Calculated properties

| Crystal | Space group | Functional | Result |
|---|---|---|---|
| rhombohedral SrNi$_{2}$(AsO$_{4}$)$_{2}$ | #148 | HSE06 | sizes of the largest moments within atomic spheres (Ni) 1.72 μB |
| Rh3Ga | Imm2 | r2SCAN | width of hyperbolic range 0.00 eV; mean interband ε2 from 800 to 2500 nm 67 |
| tetragonal Ni$_{6}$AlAs | #123 | r2SCAN | width of hyperbolic range 0.00 eV; mean interband ε2 from 800 to 2500 nm 55 |
| Sc2AsS | R-3m | r2SCAN | colour CIELAB (L*) 60; colour CIELAB (a*) -3; colour CIELAB (b*) -4; colour CIELAB (C*) 5 |